formula & symmetry & system & theory & remark & result & lab value \\
\hline
orthorhombic yttrium monosilicide & Cmcm & using the YGa cell parameters & PBEsol & - & DOS near E_F (about ±0.2 eV) 0.602 states/eV per atom; average Fermi velocity 4.030 10⁵ m/s & - \\
monoclinic Cu₂ZnSnSeTe₃ & Cm & biaxially strained by +3% in the (001) plane, cell otherwise fixed & HSEsol & doubtful & calculated band gap 0.4 eV & - \\
orthorhombic PbCd₄Te₄Se & Imm2 & - & SCAN & - & calculated band gap 1.4 eV & - \\
Ti2GaN & R-3m & - & r2SCAN & - & cell length a 2.992 Å; c lattice constant 20.01 Å; D_calc 5.764 g cm⁻³; avg. NN distance r_NN 2.254 Å; shortest Ga–X distance (X in the first shell) 2.780 Å; distance from Ga to its farthest first-shell neighbor 2.992 Å & Ti2GaN (hexagonal, P63/mmc): density = 5.75 g/cm³ (calculated from lattice parameters) \\
rhombohedral MgNbN₂ & R-3m & - & r2SCAN & - & mean atomic volume 10 Å3/atom & - \\
3R-niobium disulfide & - & sheared by +2.25% between the [11-20] and [1-100] axes & r²SCAN+D3(BJ)-ATM+SOC & - & DOS near E_F (about ±0.2 eV) 0.907 states/eV per atom; average Fermi velocity 2.193 10⁵ m/s; energy difference ΔE with respect to the unstrained lattice 1.818 meV per atom; τ 1.310 GPa & - \\
trigonal Mo₃ZrSe₈ & P-3m1 & - & r2SCAN & - & calculated band gap 0.0 eV & - \\
Zr4C3N & Cmmm & - & r²SCAN+SOC & - & heat of formation -1.3 eV/atom & - \\
rhombohedral La₂PTe & R-3m & using the La₂AsTe cell parameters & r²SCAN+SOC & - & calculated band gap 0.0 eV & - \\
monoclinic RuPSe & P2₁/c & pressurized to 6 GPa & PET-MAD-S 1.6 (machine-learned potential) & without LO-TO splitting & maximum zone-center phonon frequency (no LO-TO splitting) 388 cm^-1 & - \\
rhombohedral P₂SSe₂ & R-3m & - & HSE06+D3 & - & D_calc 4.290 g cm⁻³; avg. NN distance r_NN 2.486 Å; cell length a 3.524 Å; c lattice constant 27.20 Å; average distance from the P site to its 6 nearest neighbors 2.506 Å & - \\
orthorhombic RePt₂ & Cmcm & - & HSE06 & - & calculated band gap 0.0 eV & - \\